Simulation summary

Compound & System & Theory & Remark & Elastic tensor component C44 [GPa] & Elastic tensor component C55 [GPa] & Elastic tensor component C66 [GPa] \\
\hline
Pca2_1 Hf₀.₅Zr₀.₅O₂:Ge with 3.12% Ge on the cation sublattice and 1.56% uncompensated O vacancies on the O sublattice & fully relaxed, one Zr₁₆Hf₁₅GeO₆₃ special quasirandom structure (SQS), single-domain, x_1 along the long axis and x_3 along P, with P referenced to fluorite & DFT-LDA & not checked against measurements & 86 & 91 & 123 \\
Hf₀.₅Zr₀.₅O₂:Yb (Pca2₁, 12.5% cation-site substitution, 3.12% of O sites vacant for charge balance) & fully relaxed, one Hf₁₄Zr₁₄Yb₄O₆₂ special quasirandom structure (SQS), single-domain, x_1 along the long axis and x_3 along P, with P referenced to fluorite & r²SCAN+rVV10 & not checked against measurements & 74 & 64 & 100 \\
HfO₂:In (Pca2₁, 12.5% cation-site substitution, 3.12% of O sites vacant for charge balance) & fully relaxed, one Hf₂₈In₄O₆₂ special quasirandom structure (SQS), single-domain, x_1 along the long axis and x_3 along P, with P referenced to fluorite & HSE & not checked against measurements & 84 & 68 & 106 \\
ZrO₂:Al (Pca2₁, 6.25% cation-site substitution, 1.56% of O sites vacant for charge balance) & (001)-oriented film, ε = -1% (biaxial), one Zr₃₀Al₂O₆₃ special quasirandom structure, monodomain, x1 along the long cell axis, x3 along P referenced to fluorite & DFT-LDA & not checked against measurements & 70 & 70 & 111 \\
polar orthorhombic (Pca21) ZrO2 with Ce on 6.25% of the cation sites & (001) film at -3% biaxial strain, one quasi-random Zr30Ce2O64 cell, single domain, axis 1 the long one and 3 along the polarization as counted from fluorite & r²SCAN+rVV10 & not checked against measurements & 90 & 100 & 147 \\
polar orthorhombic (Pca21) ZrO2 with Y on 6.25% of the cation sites and compensating vacancies on 1.56% of the O sites, with the dopants filling adjacent cation planes in turn, normal to the polar phase's b axis & stress-free, Zr30Y2O63 cell, single domain, axis 1 the long one and 3 along the polarization as counted from fluorite & GGA-PBEsol & not checked against measurements & 76 & 72 & 107 \\
polar orthorhombic (Pca21) Hf0.5Zr0.5O2 with Al on 12.5% of the cation sites and W on 6.25% of the cation sites & stress-free, one quasi-random Hf13Zr13Al4W2O64 cell, single domain, axis 1 the long one and 3 along the polarization as counted from fluorite & r²SCAN+rVV10 & not checked against measurements & 70 & 42 & 91 \\
Hf₀.₇₅Zr₀.₂₅O₂:Sr (Pca2₁, 6.25% cation-site substitution, 3.12% of O sites vacant for charge balance) & fully relaxed, one Hf₂₃Zr₇Sr₂O₆₂ special quasirandom structure (SQS), single-domain, x_1 along the long axis and x_3 along P, with P referenced to fluorite & r²SCAN & not checked against measurements & 88 & 75 & 105 \\
polar orthorhombic (Pca21) ZrO2 with Ca on 3.12% of the cation sites and compensating vacancies on 1.56% of the O sites & stress-free, one quasi-random Zr31CaO63 cell, single domain, axis 1 the long one and 3 along the polarization as counted from fluorite & r²SCAN+rVV10 & not checked against measurements & 83 & 81 & 114 \\
polar orthorhombic (Pca21) ZrO₂ with Ce on 12.5% of the cation sites & (001)-oriented film, ε = +2% (biaxial), one Zr₂₈Ce₄O₆₄ special quasirandom structure, monodomain, x1 along the long cell axis, x3 along P referenced to fluorite & r²SCAN & not checked against measurements & 73 & 47 & 79 \\
polar orthorhombic (Pca21) ZrO2 with La on 6.25% of the cation sites and compensating vacancies on 1.56% of the O sites & (001) film at +1% biaxial strain, one quasi-random Zr30La2O63 cell, single domain, axis 1 the long one and 3 along the polarization as counted from fluorite & r²SCAN & not checked against measurements & 77 & 60 & 90 \\
In- and Ta-codoped o-ZrO₂ (Pca2₁), In at 3.12% and Ta at 3.12% of the cation sublattice & fully relaxed, one Zr₃₀InTaO₆₄ special quasirandom structure (SQS), single-domain, x_1 along the long axis and x_3 along P, with P referenced to fluorite & DFT-LDA & not checked against measurements & 86 & 92 & 129 \\